DFT results

Ni2Sn3 (0001) in P6_3/mmc, hexagonal, 18.5 Å thick | DFT (LDA) | DOS near EF (about ±0.2 eV): 0.469 states/eV per atom
V3C2 (010) in Cmcm, orthorhombic, 9.3 Å thick | DFT-HSE06 | DOS near EF (about ±0.2 eV): 0.436 states/eV per atom
RuO2 (ruthenia) in P4_2/mnm, tetragonal, (110) slab, 12.6 Å thick | DFT-PBEsol | DOS near EF (about ±0.2 eV): 0.655 states/eV per atom
Sc4Cu2ZnAl (11-20) in R-3m, rhombohedral, 9.3 Å thick | r2SCAN+rVV10 | DOS near EF (about ±0.2 eV): 0.879 states/eV per atom
MgMnAu2 (110) in Fm-3m, cubic, 9.0 Å thick | DFT-HSE06 (remark: doubtful) | DOS near EF (about ±0.2 eV): 0.356 states/eV per atom
Rh5Co in P-3m1, (10-10) surface, 6.9 Å film | DFT-r2SCAN (remark: doubtful) | DOS near EF (about ±0.2 eV): 1.348 states/eV per atom | near-EF spin polarization: -8.59 % | largest single-site spin moment (m_max): 2.199 Bohr magnetons
Au5CuBi4 (110) in I4, tetragonal, 12.1 Å thick | DFT (LDA) | DOS near EF (about ±0.2 eV): 0.492 states/eV per atom
GaAl2PAs2 in Immm, orthorhombic | DFT (LDA) | DOS near EF (about ±0.2 eV): 0.431 states/eV per atom
Pt (platinum), (111)-oriented slab, roughly 9 Å in thickness, outermost Pt sites occupied by Pd | HISS | DOS near EF (about ±0.2 eV): 1.224 states/eV per atom
CaPd4In2 in I4/mcm, (101) surface, 11.6 Å film | GAM | DOS near EF (about ±0.2 eV): 0.455 states/eV per atom
Cr2HfVN4 (11-20) in R3m, rhombohedral, 7.6 Å thick | DFT-PBEsol (remark: doubtful) | DOS near EF (about ±0.2 eV): 0.508 states/eV per atom | near-EF spin polarization: 5.87 % | largest single-site spin moment (m_max): 2.195 Bohr magnetons
Hf2NiGeSi in C2/m, monoclinic | DFT-HSE06 | DOS near EF (about ±0.2 eV): 0.386 states/eV per atom
Mg3La2Pd2, (100)-oriented slab, thickness: approx. 14 Å, indexing: ordered cell, substitution: Ce for outermost La | DFT-PBEsol | DOS near EF (about ±0.2 eV): 1.463 states/eV per atom | near-EF spin polarization: 54.12 % | largest single-site spin moment (m_max): 1.075 Bohr magnetons
CaPtP (11-20) in P-6m2, hexagonal, 10.0 Å thick | DFT-HSE06 (remark: doubtful) | DOS near EF (about ±0.2 eV): 0.259 states/eV per atom
Ba2N2F in C2/c, monoclinic | r2SCAN+SOC | DOS near EF (about ±0.2 eV): 0.369 states/eV per atom
CuIn3 (110) in P2_1/m, monoclinic, 7.1 Å thick | DFT-HSE06 (remark: doubtful) | DOS near EF (about ±0.2 eV): 0.293 states/eV per atom
TiPdZnAl in F-43m | MS-PBEl | DOS near EF (about ±0.2 eV): 0.451 states/eV per atom | mean magnitude of the group velocity on the Fermi surface: 4.430 10⁵ m/s
MnRh5Cu2 (100) in I4/mmm, tetragonal, 9.4 Å thick | DFT-PBEsol | DOS near EF (about ±0.2 eV): 1.306 states/eV per atom | near-EF spin polarization: 27.68 % | largest single-site spin moment (m_max): 3.462 Bohr magnetons
HfMoN in P4/nmm, (101) surface, 8.8 Å film | DFT-PBEsol | DOS near EF (about ±0.2 eV): 0.649 states/eV per atom
InAuSb2 in P3m1, trigonal | r2SCAN+D4 | DOS near EF (about ±0.2 eV): 0.541 states/eV per atom | mean magnitude of the group velocity on the Fermi surface: 6.417 10⁵ m/s
Sc2PdAu in P4/mmm | DFT-PBEsol (remark: doubtful) | DOS near EF (about ±0.2 eV): 0.719 states/eV per atom
Pd3In (0001) in P6_3/mmc, hexagonal, 15.9 Å thick | HISS (remark: doubtful) | DOS near EF (about ±0.2 eV): 0.243 states/eV per atom
Pd3Ge4 (11-20) in R-3m, rhombohedral, 7.9 Å thick | DFT-PBEsol | DOS near EF (about ±0.2 eV): 0.483 states/eV per atom
SnTe2 (tin ditelluride) in P-3m1, trigonal | DFT-HSE06 | DOS near EF (about ±0.2 eV): 0.454 states/eV per atom | mean magnitude of the group velocity on the Fermi surface: 9.699 10⁵ m/s
ZrPtZnIn in F-43m | r2SCAN+SOC | DOS near EF (about ±0.2 eV): 0.378 states/eV per atom | mean magnitude of the group velocity on the Fermi surface: 5.813 10⁵ m/s
In4AlN3P2 in R3m, rhombohedral | BEEF-vdW | DOS near EF (about ±0.2 eV): 0.070 states/eV per atom
PdAl2 (110) in Fm-3m, cubic, 14.6 Å thick | DFT-HSE06 | DOS near EF (about ±0.2 eV): 0.323 states/eV per atom
V2Ru (001) in Cmcm, orthorhombic, 4.2 Å thick | DFT-PBEsol | DOS near EF (about ±0.2 eV): 1.285 states/eV per atom
Ni2Cu4Al (11-20) in R3m, rhombohedral, 5.1 Å thick | DFT-PBEsol | DOS near EF (about ±0.2 eV): 0.794 states/eV per atom | near-EF spin polarization: -34.38 % | largest single-site spin moment (m_max): 0.516 Bohr magnetons
Fe5CoPt4 in Pmmm | PBEsol+SOC | DOS near EF (about ±0.2 eV): 0.826 states/eV per atom | largest single-site spin moment (m_max): 2.816 Bohr magnetons | largest single-atom μ_orb (magnitude): 0.063 Bohr magnetons
Cu2GeSeTe2 (010) in Imm2, orthorhombic, 12.3 Å thick | DFT-HSE06 (remark: doubtful) | DOS near EF (about ±0.2 eV): 0.120 states/eV per atom
Pt8Ni (100) in I4/mmm, tetragonal, 16.5 Å thick | GAM | DOS near EF (about ±0.2 eV): 1.584 states/eV per atom | near-EF spin polarization: -36.95 % | largest single-site spin moment (m_max): 0.944 Bohr magnetons